Task: estimate the SevenNet-l3i5 (machine-learned potential) result for Cs2N3I (P4/mbm).
Answer: shear modulus (Hill average) 6.36 GPa, Young's modulus (Hill average) 16.51 GPa, elastic constant C11 23.20 GPa, elastic constant C12 11.41 GPa, elastic constant C13 7.68 GPa and elastic constant C33 22.87 GPa

Task: estimate the hybrid DFT (HSE06) result for Sc4Zn3Si (R-3m).
Answer: theoretical band gap 0.0 eV